Calculations on V8CrMo3 in C2/m with HSEsol yield a calculated band-gap energy of 0.00 eV.